r2SCAN on r2SCAN+rVV10 geometries predicts that a surface Ru atom (bonded to 6 Al and 4 Ru, and to C of the adsorbate; 0.1 Å above the adsorbate-free surface's top heavy atom) beside reacted GaMe3 (split into CH3Ga (on Ru), CH3 (on Ru) and CH3 (on Al and Ru)) on clean RuAl(110) slab (θ = 1.00 nm⁻²) (remark: other products may be lower) has a Bader charge of Ru (ground state) of -1.54 e and a Bader charge of Ru (with the core hole, counting its charge) of -1.41 e. r2SCAN on r2SCAN+rVV10 geometries gives a surface Ru atom (bonded to O and 9 Ru, and to Se of the adsorbate; 1.1 Å below the adsorbate-free surface's top heavy atom; one of 2 alike) beside reacted H2Se (split into HSe (on Ru) and H (on Ru)) on (2×2)-O_hcp/Ru(0001) at θ_O = 0.25 (θ = 0.99 nm⁻²) (remark: other products may be lower) a Bader charge of Ru (ground state) of 0.24 e and a Bader charge of Ru (with the core hole, counting its charge) of -0.07 e. r2SCAN on r2SCAN+rVV10 geometries gives a Ru atom (bonded to 4 O) of intact adsorbed RuO4 on Mo(110)-(2×1) with 0.5 ML of O in threefold hollow sites (θ = 0.89 nm⁻²) (remark: partly dissociated, with a bond stretched by over 18%; at best metastable, as a reacted form is lower; a bond of the surface opens) a Bader charge of Ru (ground state) of 1.48 e, a Bader charge of Ru (with the core hole, counting its charge) of 1.09 e and an adsorbate's gain of Bader electrons with the core hole (which overstates the charge transfer) of 1.10. r2SCAN+rVV10 gives one Ru atom on free-standing monolayer 1T-SnS2 with one S vacancy in the upper face (where it lands from below) a Bader charge of Ru of 0.41 e, a Hirshfeld moment of Ru of 0.00 μB, a net spin moment of 0 μB, a shortest Ru-S distance of 2.22 Å and a shortest Ru-Sn distance of 2.55 Å. r2SCAN+rVV10 gives Ru adatom on a free-standing 1H-MoS2 monolayer with two neighbouring V_S2 column vacancies, top and bottom S missing in each (at its adsorption site) a Bader charge of Ru of 0.04 e, a Hirshfeld moment of Ru of 1.79 μB, a net spin moment of 2 μB, a shortest Ru-Mo distance of 2.45 Å and a shortest Ru-S distance of 2.51 Å. r2SCAN+rVV10 gives single Ru adatom on a free-standing pristine 1T-PtS2 monolayer (at its adsorption site) a Bader charge of Ru of 0.53 e, a Hirshfeld moment of Ru of 1.48 μB, a net spin moment of 2 μB, a shortest Ru-S distance of 2.21 Å and a shortest Ru-Pt distance of 2.60 Å. r²SCAN gives an extra Ru atom in amorphous HfSiO4 (charge +1, mean over cells' lowest sites) (remark: a learned potential made the glass) a Bader charge of Ru of 0.75 e and a net spin moment of 2.3 μB. r²SCAN predicts that Ru_N in N1 Zr1 (Fm-3m) has a Bader charge of Ru of -1.88 e, a magnetic moment of Ru of 0.0 μB, a relaxation volume of 15.4 Å³ and a shortest Ru-Zr distance of 2.44 Å. r²SCAN gives Ru on Ag's site at the coherent twin boundary on (111) in Ag (Fm-3m) a Bader charge of Ru (on the site nearest the fault plane) of 0.00 e, a distance from Ru to its nearest atom (on the site nearest the fault plane) of 2.872 Å, a Bader charge of Ru (far from the fault) of 0.04 e, a distance from Ru to its nearest atom (far from the fault) of 2.878 Å and a relaxation volume (far from the fault) of -2.9 Å³. r²SCAN gives vacancy-assisted Ru migration in C1 Ti1 (Fm-3m) (C-site substitutional–vacancy pair, vacancy also on the C site) a Bader charge of Ru (in the lowest state) of -1.04 e, a magnetic moment of Ru (in the lowest state) of 0.0 μB, a relaxation volume (in the lowest state) of 15.0 Å³, a shortest Ru-Ti distance (in the lowest state) of 2.11 Å and a shortest Ru-C distance (in the lowest state) of 2.55 Å. r²SCAN predicts that vacancy-assisted Ru migration in C1 Nb1 (Fm-3m) (Nb-site substitutional–vacancy pair, vacancy also on the Nb site) has a Bader charge of Ru (at the transition state) of 0.54 e, a magnetic moment of Ru (at the transition state) of 0.0 μB, a relaxation volume (at the transition state) of 3.2 Å³ and a shortest Ru-C distance (at the transition state) of 1.99 Å. r2SCAN+rVV10 gives isolated Ru atom on defective free-standing ML GaSe (one V_Se, upper face) (deposited from above, final relaxed position) a Bader charge of Ru of -0.09 e, a Hirshfeld moment of Ru of 1.85 μB, a net spin moment of 2 μB and a shortest Ru-Ga distance of 2.43 Å.